{"compound": "Cr3 Mn1 Se8", "space_group": "R-3m", "system": "under biaxial strain of -1.5% in the (0001) plane", "method": "rev-vdW-DF2", "net spin moment [Bohr magnetons per atom]": 0.80}
{"compound": "Ba3B2Cr3O12", "space_group": "P-62m", "method": "PBE+U", "largest atomic spin magnetic moment [μ_B]": 2.390}
{"compound": "In5AlAs4Sb2", "space_group": "P3m1", "method": "r2SCAN+SOC", "V/N [Å^3/atom]": 29.7}
{"compound": "Ba1 Cs1 P1", "space_group": "P4/nmm", "method": "HSE06 hybrid DFT", "ΔEf [eV/atom]": -0.75}
{"compound": "As3 Mn4 P1", "space_group": "Pm", "system": "under uniaxial strain of +3.6% in the [001] direction", "method": "DFT (PBEsol)", "unit-cell edge length a [Å]": 5.291, "cell length b [Å]": 3.253, "unit-cell edge length c [Å]": 6.137, "mass per unit volume [g/cm³]": 7.474, "average distance from each atom to its closest neighbor [Å]": 2.318, "minimum distance from P to its nearest neighbors [Å]": 2.246}
{"compound": "Ir7 Ti2", "space_group": "Fmmm", "method": "r2SCAN meta-GGA", "mass per unit volume [g/cm³]": 17.51, "average distance from each atom to its closest neighbor [Å]": 2.543, "unit-cell edge length a [Å]": 4.800, "cell length b [Å]": 9.174, "unit-cell edge length c [Å]": 12.41, "mean first-shell distance at the Ir site [Å]": 2.776}
{"compound": "Fe5 Ni2 Rh1", "space_group": "I4/mmm", "method": "MACE-MPA-0 (machine-learned potential)", "lowest zone-centre optic mode frequency (negative when imaginary) [1/cm]": 93.25}
{"compound": "Al2 Co4 Mo1 Ta1", "space_group": "P4/mmm", "system": "under biaxial strain of +1.5% in the (001) plane, other dimensions fixed", "method": "r2SCAN meta-GGA", "net spin moment [Bohr magnetons per atom]": 0.62}